DFT results

We ran DFT-r2SCAN on the ScFe4Al8(100) surface (I4/mmm, #139) (outermost layer Al, subsurface Al and 4 Fe and, on the other side, outermost layer ScAl4, subsurface Al) and found that its average surface energy is 1.69 J/m² and its half the trace of the mean surface stress tensor (tensile positive) is 1.4 N/m.
We ran DFT-r2SCAN on the YMg11Pd(001) surface (C2/m, #12) (outermost layer 2 Mg, subsurface 2 Mg and MgPd and, on the other side, outermost layer YMg2, subsurface 2 Mg) and found that its average surface energy is 0.96 J/m² and its half the trace of the mean surface stress tensor (tensile positive) is 0.5 N/m.
When the (0001) surface of SmAuGe (P63mc) (ending in Au over Ge and, on the other side, ending in Sm over Ge) is calculated with DFT-r2SCAN, the average surface energy is 1.42 J/m² and the half the trace of the mean surface stress tensor (tensile positive) is 0.5 N/m.
We ran DFT-r2SCAN on the BaRh2In5(011) surface (Immm, #71) (outermost layer Ba, subsurface In and, on the other side, outermost layer In, subsurface Rh) and found that its average surface energy is 0.91 J/m² and its half the trace of the mean surface stress tensor (tensile positive) is 0.7 N/m.
We ran DFT-r2SCAN on the (001) surface of Zn3P2S8 (P-4n2) (ending in half a plane of Zn over Zn and 2 S) and found that its average surface energy is 0.43 J/m², its occupied surface-state energy relative to the VBM is 0.73 eV, its energy of the lowest unoccupied surface state below the CBM is 0.22 eV and its half the trace of the mean surface stress tensor (tensile positive) is -0.2 N/m.
We ran DFT-r2SCAN on the Zr2NiAl3(10-11) surface (R-3m, #166) (outermost layer NiAl2, subsurface Zr and, on the other side, outermost layer Zr, subsurface Al) and found that its average surface energy is 1.88 J/m² and its half the trace of the mean surface stress tensor (tensile positive) is 1.5 N/m.
We ran DFT-r2SCAN on the ScHfCoIr(111) surface (F-43m, #216) (outermost layer a half layer of Co, subsurface Sc and, on the other side, outermost layer a half layer of Co, subsurface Hf) and found that its average surface energy is 2.12 J/m² and its half the trace of the mean surface stress tensor (tensile positive) is 2.5 N/m.
We ran DFT-r2SCAN on the TaW8Mo3(20-1) surface (C2/m, #12) (outermost layer Mo, subsurface Ta and, on the other side, outermost layer W, subsurface W, W, W, Mo and W) and found that its average surface energy is 3.93 J/m² and its half the trace of the mean surface stress tensor (tensile positive) is 3.1 N/m.
We ran DFT-r2SCAN on the Co2Al5(10-10) surface (P63/mmc, #194) (outermost layer 2 Al, subsurface Al and, on the other side, outermost layer Al, subsurface 2 Co) and found that its average surface energy is 1.79 J/m² and its half the trace of the mean surface stress tensor (tensile positive) is 2.5 N/m.
When the (101) surface of BaMg12 (I4/mmm) (ending in Mg over 4 Mg and, on the other side, ending in Mg over BaMg4) is calculated with DFT-r2SCAN, the average surface energy is 0.70 J/m² and the half the trace of the mean surface stress tensor (tensile positive) is 0.3 N/m.
We ran DFT-r2SCAN on the Fe6Ga2B(11-20) surface (P-62m, #189) (outermost layer 2 Fe, subsurface Ga2B and, on the other side, outermost layer Fe, subsurface 2 Fe) and found that its average surface energy is 1.98 J/m² and its half the trace of the mean surface stress tensor (tensile positive) is 0.6 N/m.
When the ZrRh3B(111) surface (Pm-3m, #221) (outermost layer ZrRh3, subsurface B and, on the other side, outermost layer B, subsurface ZrRh3) is calculated with DFT-r2SCAN, the average surface energy is 2.28 J/m² and the half the trace of the mean surface stress tensor (tensile positive) is 2.5 N/m.
We ran DFT-r2SCAN on the LiBS2O8(001) surface (Pc, #7) (outermost layer a half layer of O, subsurface a half layer of O and S and, on the other side, outermost layer a half layer of O, subsurface O, a half layer of O and S) and found that its average surface energy is 0.46 J/m², its occupied surface-state energy relative to the VBM is 2.07 eV, its energy of the lowest unoccupied surface state below the CBM is 0.40 eV and its half the trace of the mean surface stress tensor (tensile positive) is -0.4 N/m.
We ran DFT-r2SCAN on the ordered Ga0.5Al0.5As0.5P0.5(01-18) surface (R3m, #160) (outermost layer GaAlAsP, subsurface GaAlAsP) and found that its average surface energy is 0.86 J/m², its energy of the lowest unoccupied surface state below the CBM is 0.39 eV and its half the trace of the mean surface stress tensor (tensile positive) is 0.6 N/m.
We ran r²SCAN+rVV10 on the Ag2HgGeTeS3(110) surface (Cm, #8) (outermost layer a half layer of Hg, subsurface Te and, on the other side, outermost layer a half layer of Hg, subsurface S) and found that its average surface energy is 0.41 J/m² and its half the trace of the mean surface stress tensor (tensile positive) is 0.2 N/m.
We ran r²SCAN+rVV10 on the (10-11) surface of Hg5TeSe4 (P3m1) (ending in Hg over Se, Hg, Hg and Se and, on the other side, ending in Se over Hg and Se) and found that its average surface energy is 0.38 J/m² and its half the trace of the mean surface stress tensor (tensile positive) is 0.4 N/m.
When the LiMnFeF6(11-20) surface (P321, #150) (outermost layer a half layer of F, subsurface Li2F2 and, on the other side, outermost layer a half layer of F, subsurface Li) is calculated with r²SCAN+U, the average surface energy is 0.62 J/m², the occupied surface-state energy relative to the VBM is 0.42 eV and the half the trace of the mean surface stress tensor (tensile positive) is 0.1 N/m.
When the Na14LiBa14N6(111) surface (Fm-3m, #225) (outermost layer 3 Na, subsurface Ba and, on the other side, outermost layer 3 Na, subsurface 3 Na and Ba) is calculated with DFT-r2SCAN, the average surface energy is 0.20 J/m² and the half the trace of the mean surface stress tensor (tensile positive) is 0.1 N/m.
When the Sr6Mg2N(100) surface (Fm-3m, #225) (outermost layer Sr, subsurface 2 Mg and, on the other side, outermost layer Sr4N, subsurface Sr) is calculated with DFT-r2SCAN, the average surface energy is 0.43 J/m² and the half the trace of the mean surface stress tensor (tensile positive) is 0.5 N/m.
When the Pb3SI3Br(001) surface (P21/m, #11) (outermost layer I, subsurface Br and, on the other side, outermost layer I, subsurface Pb) is calculated with r²SCAN+rVV10, the average surface energy is 0.19 J/m² and the half the trace of the mean surface stress tensor (tensile positive) is 0.1 N/m.
We ran DFT-r2SCAN on the MnCu4Sn(111) surface (F-43m, #216) (outermost layer Sn, subsurface Cu and, on the other side, outermost layer 3 Cu, subsurface Mn) and found that its average surface energy is 1.40 J/m² and its half the trace of the mean surface stress tensor (tensile positive) is 2.1 N/m.
We ran DFT-r2SCAN on the Hf2Pd(101) surface (I4/mmm, #139) (outermost layer Pd, subsurface Hf and, on the other side, outermost layer Hf, subsurface Hf) and found that its average surface energy is 2.15 J/m² and its half the trace of the mean surface stress tensor (tensile positive) is 1.6 N/m.
We ran DFT-r2SCAN on the antiperovskite Ni3CdN(111) surface (outermost layer Ni3Cd, subsurface N and, on the other side, outermost layer N, subsurface Ni3Cd) and found that its average surface energy is 1.67 J/m² and its half the trace of the mean surface stress tensor (tensile positive) is 2.0 N/m.
We ran r²SCAN+rVV10 on the Y3C(011) surface (Immm, #71) (outermost layer Y, subsurface C and, on the other side, outermost layer Y, subsurface Y and C) and found that its average surface energy is 1.12 J/m² and its half the trace of the mean surface stress tensor (tensile positive) is 0.9 N/m.